First-principles data

According to r2SCAN, Y₂Hf₄In₃N₃ (C2/c) has a ⟨V_Bader⟩(Y) of 15.6 Å^3, a ⟨V_Bader⟩(Hf) of 14.9 Å^3, a ⟨V_Bader⟩(In) of 28.3 Å^3 and a ⟨V_Bader⟩(N) of 13.3 Å^3.

At the r2SCAN+U level, Y₃Fe₄CmO₁₂ (Pm) shows a ⟨V_Bader⟩(Y) of 12.1 Å^3, a ⟨V_Bader⟩(Fe) of 7.4 Å^3, a mean Bader volume per curium atom of 16.0 Å^3 and a ⟨V_Bader⟩(O) of 12.2 Å^3.

According to r2SCAN, Au₃GaAl₂ (P2₁/m) has a ⟨V_Bader⟩(Au) of 25.1 Å^3, a ⟨V_Bader⟩(Ga) of 14.0 Å^3 and a ⟨V_Bader⟩(Al) of 7.0 Å^3.

According to r2SCAN, LaRhAuSi₂ (I4̄m2) has a ⟨V_Bader⟩(La) of 20.5 Å^3, a ⟨V_Bader⟩(Rh) of 19.3 Å^3, a ⟨V_Bader⟩(Au) of 21.5 Å^3 and a ⟨V_Bader⟩(Si) of 15.6 Å^3.

According to r2SCAN, Sc₂Cr₄Si₅ (Ibam) has a ⟨V_Bader⟩(Sc) of 10.0 Å^3, a ⟨V_Bader⟩(Cr) of 11.5 Å^3 and a ⟨V_Bader⟩(Si) of 17.0 Å^3.

At the r2SCAN level, rock-salt TiC (Fm3̄m) shows a ⟨V_Bader⟩(Ti) of 7.8 Å^3 and a ⟨V_Bader⟩(C) of 12.5 Å^3.

According to r2SCAN, ScPdPtIn (F-43m) has a ⟨V_Bader⟩(Sc) of 10.2 Å^3, a ⟨V_Bader⟩(Pd) of 19.6 Å^3, a ⟨V_Bader⟩(Pt) of 23.6 Å^3 and a ⟨V_Bader⟩(In) of 16.4 Å^3.

According to r2SCAN+rVV10, Na₂TlScBr₆ (R3) has a ⟨V_Bader⟩(Na) of 9.6 Å^3, a ⟨V_Bader⟩(Tl) of 32.6 Å^3, a ⟨V_Bader⟩(Sc) of 10.5 Å^3 and a ⟨V_Bader⟩(Br) of 40.4 Å^3.

According to r2SCAN+rVV10, C₁₆H₁₂CdN₆O₄ (C2/c) has a ⟨V_Bader⟩(Cd) of 15.0 Å^3, a ⟨V_Bader⟩(C) of 8.8 Å^3, a ⟨V_Bader⟩(O) of 15.9 Å^3, a ⟨V_Bader⟩(N) of 14.4 Å^3 and a ⟨V_Bader⟩(H) of 5.8 Å^3.

At the r2SCAN+rVV10 level, C₂₂H₃₀N₄O₁₂Zn₃ (P1̄) shows a ⟨V_Bader⟩(N) of 12.7 Å^3, a ⟨V_Bader⟩(H) of 6.1 Å^3, a ⟨V_Bader⟩(Zn) of 9.9 Å^3, a ⟨V_Bader⟩(C) of 8.8 Å^3 and a ⟨V_Bader⟩(O) of 16.0 Å^3.

According to r2SCAN, Ca₂ZnGe₃ (Pmm2) has a ⟨V_Bader⟩(Ca) of 14.8 Å^3, a ⟨V_Bader⟩(Zn) of 21.3 Å^3 and a ⟨V_Bader⟩(Ge) of 27.5 Å^3.

According to r2SCAN, Sr₇Ge₆ (Pnma) has a ⟨V_Bader⟩(Sr) of 22.0 Å^3 and a ⟨V_Bader⟩(Ge) of 40.1 Å^3.

At the r2SCAN level, Ca₃Ga₄Ge₂ (C2/m) shows a ⟨V_Bader⟩(Ca) of 14.9 Å^3, a ⟨V_Bader⟩(Ga) of 24.3 Å^3 and a ⟨V_Bader⟩(Ge) of 30.1 Å^3.

According to r2SCAN, Ba₂SrO₃ (Fddd) has a ⟨V_Bader⟩(Ba) of 24.4 Å^3, a ⟨V_Bader⟩(Sr) of 17.7 Å^3 and a ⟨V_Bader⟩(O) of 17.5 Å^3.

According to r2SCAN, SrCu2Zn2 (C2/c) has a ⟨V_Bader⟩(Sr) of 20.0 Å^3, a ⟨V_Bader⟩(Cu) of 18.0 Å^3 and a ⟨V_Bader⟩(Zn) of 20.8 Å^3.

At the r2SCAN level, SrCu₄Sn (F4̄3m) shows a ⟨V_Bader⟩(Sr) of 15.9 Å^3, a ⟨V_Bader⟩(Cu) of 14.8 Å^3 and a ⟨V_Bader⟩(Sn) of 24.3 Å^3.

According to r2SCAN, Ra2AmB6O12 (R-3) has a ⟨V_Bader⟩(Ra) of 29.0 Å^3, a ⟨V_Bader⟩(Am) of 21.8 Å^3, a ⟨V_Bader⟩(B) of 1.7 Å^3 and a ⟨V_Bader⟩(O) of 16.6 Å^3.

At the r2SCAN level, Bi₄(BO₃)₄(O₂) (P1̄) shows a ⟨V_Bader⟩(Bi) of 20.4 Å^3, a ⟨V_Bader⟩(B) of 1.6 Å^3 and a ⟨V_Bader⟩(O) of 15.8 Å^3.

According to r2SCAN, NiSiAsP₂ (Cm) has a ⟨V_Bader⟩(Ni) of 11.6 Å^3, a ⟨V_Bader⟩(Si) of 11.4 Å^3, a ⟨V_Bader⟩(As) of 18.6 Å^3 and a ⟨V_Bader⟩(P) of 20.0 Å^3.

According to r2SCAN+U, Ba₂TiMoO₆ (I4/mmm) has a ⟨V_Bader⟩(Ba) of 20.6 Å^3, a ⟨V_Bader⟩(Ti) of 6.9 Å^3, a ⟨V_Bader⟩(Mo) of 10.3 Å^3 and a ⟨V_Bader⟩(O) of 12.2 Å^3.

According to r2SCAN, CaNb₂F₁₁ (Ibam) has a ⟨V_Bader⟩(Ca) of 11.4 Å^3, a ⟨V_Bader⟩(Nb) of 9.4 Å^3 and a ⟨V_Bader⟩(F) of 14.3 Å^3.

At the r2SCAN level, Y6As2TeS3 (C2/m) shows a ⟨V_Bader⟩(Y) of 15.8 Å^3, a ⟨V_Bader⟩(As) of 33.0 Å^3, a ⟨V_Bader⟩(Te) of 37.1 Å^3 and a ⟨V_Bader⟩(S) of 28.5 Å^3.

According to r2SCAN, CaRhPdAs₂ (I4̄m2) has a ⟨V_Bader⟩(Ca) of 13.8 Å^3, a ⟨V_Bader⟩(Rh) of 19.5 Å^3, a ⟨V_Bader⟩(Pd) of 18.8 Å^3 and a ⟨V_Bader⟩(As) of 20.2 Å^3.

At the r2SCAN level, SrRhAl₄ (Pmma) shows a ⟨V_Bader⟩(Sr) of 19.3 Å^3, a ⟨V_Bader⟩(Rh) of 37.4 Å^3 and a ⟨V_Bader⟩(Al) of 15.5 Å^3.